Simulation summary

crystal & symmetry & case & functional & remark & result \\
\hline
Zn$_2$Ge$_3$O$_8$ & C2/m & conduction electrons & HSE06 with spin–orbit coupling & - & Seebeck coefficient at 600 K and a carrier concentration of 1e+18 cm⁻³ -429 μV/K; Seebeck coefficient at 600 K and a carrier concentration of 1e+19 cm⁻³ -236 μV/K; Seebeck coefficient at 600 K and a carrier concentration of 1e+20 cm⁻³ -83 μV/K \\
LaYO$_4$ & Cm & conduction electrons & r2SCAN with spin–orbit coupling & - & Seebeck coefficient at 600 K and a carrier concentration of 1e+18 cm⁻³ -738 μV/K; Seebeck coefficient at 600 K and a carrier concentration of 1e+19 cm⁻³ -540 μV/K; Seebeck coefficient at 600 K and a carrier concentration of 1e+20 cm⁻³ -344 μV/K; Seebeck coefficient at 600 K and a carrier concentration of 1e+21 cm⁻³ -165 μV/K \\
Ba$_2$OBr$_2$ & Ibam & holes & HSE06 with spin–orbit coupling & - & Seebeck coefficient at 600 K and a carrier concentration of 1e+18 cm⁻³ 763 μV/K; Seebeck coefficient at 600 K and a carrier concentration of 1e+19 cm⁻³ 564 μV/K; Seebeck coefficient at 600 K and a carrier concentration of 1e+20 cm⁻³ 367 μV/K; Seebeck coefficient at 600 K and a carrier concentration of 1e+21 cm⁻³ 178 μV/K \\
ordered Ba0.5Ca0.5O2 & P-1 & hole transport & r2SCAN with spin–orbit coupling & - & Seebeck coefficient at 600 K and a carrier concentration of 1e+18 cm⁻³ 794 μV/K; Seebeck coefficient at 600 K and a carrier concentration of 1e+19 cm⁻³ 596 μV/K; Seebeck coefficient at 600 K and a carrier concentration of 1e+20 cm⁻³ 399 μV/K; Seebeck coefficient at 600 K and a carrier concentration of 1e+21 cm⁻³ 216 μV/K \\
Cu$_2$YLaO$_2$Te$_2$ & P4mm & conduction electrons & HSE06 with spin–orbit coupling & - & Seebeck coefficient at 600 K and a carrier concentration of 1e+18 cm⁻³ -609 μV/K; Seebeck coefficient at 600 K and a carrier concentration of 1e+19 cm⁻³ -411 μV/K; Seebeck coefficient at 600 K and a carrier concentration of 1e+20 cm⁻³ -216 μV/K; Seebeck coefficient at 600 K and a carrier concentration of 1e+21 cm⁻³ -69 μV/K \\
MoNa$_3$O$_3$F$_3$ & R3 & conduction electrons & r2SCAN with spin–orbit coupling & - & Seebeck coefficient at 600 K and a carrier concentration of 1e+18 cm⁻³ -728 μV/K; Seebeck coefficient at 600 K and a carrier concentration of 1e+19 cm⁻³ -530 μV/K; Seebeck coefficient at 600 K and a carrier concentration of 1e+20 cm⁻³ -332 μV/K; Seebeck coefficient at 600 K and a carrier concentration of 1e+21 cm⁻³ -143 μV/K \\
3R-MoTe$_2$ & - & conduction electrons & r2SCAN with spin–orbit coupling & The undoped crystal's own electrons and holes change the coefficient by 10 μV/K or more up to 10¹⁹ per cm³ at 900 K, and the second set's often at heavier doping and lower temperature too. Those values hang on the gap, and on giving electrons and holes the same relaxation time. r2SCAN usually makes a gap too narrow. HSE06 gives these bands a gap of 1.18 eV & Seebeck coefficient at 600 K and a carrier concentration of 1e+18 cm⁻³ -722 μV/K; Seebeck coefficient at 600 K and a carrier concentration of 1e+19 cm⁻³ -526 μV/K; Seebeck coefficient at 600 K and a carrier concentration of 1e+20 cm⁻³ -330 μV/K; Seebeck coefficient at 600 K and a carrier concentration of 1e+21 cm⁻³ -148 μV/K \\
Ba4ZrTi3O12 & I4mm & holes & HSE06 with spin–orbit coupling & - & Seebeck coefficient at 600 K and a carrier concentration of 1e+18 cm⁻³ 726 μV/K; Seebeck coefficient at 600 K and a carrier concentration of 1e+19 cm⁻³ 527 μV/K; Seebeck coefficient at 600 K and a carrier concentration of 1e+20 cm⁻³ 331 μV/K; Seebeck coefficient at 600 K and a carrier concentration of 1e+21 cm⁻³ 151 μV/K \\
NdLi$_3$Sb$_2$ & P$\bar{3}$m1 & conduction electrons & HSE06 & - & Seebeck coefficient at 600 K and a carrier concentration of 1e+18 cm⁻³ -23 μV/K; Seebeck coefficient at 600 K and a carrier concentration of 1e+19 cm⁻³ -92 μV/K; Seebeck coefficient at 600 K and a carrier concentration of 1e+20 cm⁻³ -166 μV/K; Seebeck coefficient at 600 K and a carrier concentration of 1e+21 cm⁻³ -69 μV/K \\
BiBa$_2$O$_4$ & P1 & holes & HSE06 with spin–orbit coupling & - & Seebeck coefficient at 600 K and a carrier concentration of 1e+18 cm⁻³ 389 μV/K; Seebeck coefficient at 600 K and a carrier concentration of 1e+19 cm⁻³ 393 μV/K; Seebeck coefficient at 600 K and a carrier concentration of 1e+20 cm⁻³ 199 μV/K; Seebeck coefficient at 600 K and a carrier concentration of 1e+21 cm⁻³ 37 μV/K \\
CdAg$_2$GeTe$_2$Se$_2$ & C2 & conduction electrons & HSE06 with spin–orbit coupling & - & Seebeck coefficient at 600 K and a carrier concentration of 1e+18 cm⁻³ -300 μV/K; Seebeck coefficient at 600 K and a carrier concentration of 1e+19 cm⁻³ -132 μV/K; Seebeck coefficient at 600 K and a carrier concentration of 1e+20 cm⁻³ -79 μV/K \\
MgCd7O8 & P3m1 & electrons & HSE06 with spin–orbit coupling & - & Seebeck coefficient at 600 K and a carrier concentration of 1e+18 cm⁻³ -386 μV/K; Seebeck coefficient at 600 K and a carrier concentration of 1e+19 cm⁻³ -198 μV/K; Seebeck coefficient at 600 K and a carrier concentration of 1e+20 cm⁻³ -65 μV/K \\
CaSr$_2$O$_3$ & P$\bar{3}$m1 & holes & HSE06 with spin–orbit coupling & - & Seebeck coefficient at 600 K and a carrier concentration of 1e+18 cm⁻³ 786 μV/K; Seebeck coefficient at 600 K and a carrier concentration of 1e+19 cm⁻³ 588 μV/K; Seebeck coefficient at 600 K and a carrier concentration of 1e+20 cm⁻³ 392 μV/K; Seebeck coefficient at 600 K and a carrier concentration of 1e+21 cm⁻³ 213 μV/K \\
C$_6$H$_{12}$Cl$_2$GeSe$_2$ & Cmc2$_1$ & conduction electrons & HSE06 with spin–orbit coupling & - & Seebeck coefficient at 600 K and a carrier concentration of 1e+18 cm⁻³ -694 μV/K; Seebeck coefficient at 600 K and a carrier concentration of 1e+19 cm⁻³ -496 μV/K; Seebeck coefficient at 600 K and a carrier concentration of 1e+20 cm⁻³ -300 μV/K; Seebeck coefficient at 600 K and a carrier concentration of 1e+21 cm⁻³ -118 μV/K \\
CrCaO$_4$ & Cmcm & holes & HSE06 with spin–orbit coupling & - & Seebeck coefficient at 600 K and a carrier concentration of 1e+18 cm⁻³ 764 μV/K; Seebeck coefficient at 600 K and a carrier concentration of 1e+19 cm⁻³ 566 μV/K; Seebeck coefficient at 600 K and a carrier concentration of 1e+20 cm⁻³ 368 μV/K; Seebeck coefficient at 600 K and a carrier concentration of 1e+21 cm⁻³ 174 μV/K \\
In$_3$Cs$_2$ & I4/mmm & holes & r2SCAN with spin–orbit coupling & The undoped crystal's own electrons and holes change the coefficient by 10 μV/K or more up to 10²⁰ per cm³ at 300 K, up to 10²⁰ at 600 K and up to 10²⁰ at 900 K, and the second set's often at heavier doping and lower temperature too. Those values, of which some even have their sign reversed, hang on the gap, and on giving electrons and holes the same relaxation time. r2SCAN can close a real gap. HSE06 gives these bands a gap of 0.16 eV & Seebeck coefficient at 600 K and a carrier concentration of 1e+18 cm⁻³ -76 μV/K; Seebeck coefficient at 600 K and a carrier concentration of 1e+19 cm⁻³ -68 μV/K; Seebeck coefficient at 600 K and a carrier concentration of 1e+20 cm⁻³ 43 μV/K; Seebeck coefficient at 600 K and a carrier concentration of 1e+21 cm⁻³ 46 μV/K \\